DFT results

According to rev-vdW-DF2, Fe2AsBr (space group P-6m2, no. 187) (external pressure of 15 GPa) has a net magnetic moment of 0.54 μB/atom. According to AM05, HgV2P4O14 (space group P-1, no. 2) has a net magnetic moment of 0.14 μB/atom. According to r²SCAN, NbCoCu (space group Imma, no. 74) (uniaxially strained by +1.2% along [001]) has a net magnetic moment of 0.73 μB/atom. According to r²SCAN, AuFeOS (space group R3m, no. 160) (+1.2% isotropic strain within the (0001) plane) has a net magnetic moment of 0.55 μB/atom. According to PBE+U, EuVGe3 (space group P63/mmc) has a net magnetic moment of 1.37 μB/atom. According to AM05, CoNiO2 (space group P2/m, no. 10) has a net magnetic moment of 0.00 μB/atom. At the GGA-PBE level, EuBi2O4Cl (space group P4/mmm) shows a net magnetic moment of 0.75 μB/atom. According to GGA-PBE, CoCu2Al (space group P4/mmm, no. 123) has a net magnetic moment of 0.32 μB/atom.